We ran TASK on a Si vacancy near the interface of a pseudomorphically strained Si layer on Si0.75Ge0.25(001) (Δz = 2.0 Å into Si from interface 1, site with coordination 4 (all Si)) (remark: one site in one model; one charge is only metastable; a nearby site is lower; a lower state of another sort isn't counted; the same calculation in HSE06 missed its lab check) and found that its thermodynamic charge transition level ε(+2/+1) referenced to the Si0.75Ge0.25 valence band maximum is -0.33 eV and its thermodynamic charge transition level ε(+1/0) referenced to the Si0.75Ge0.25 valence band maximum is -0.25 eV.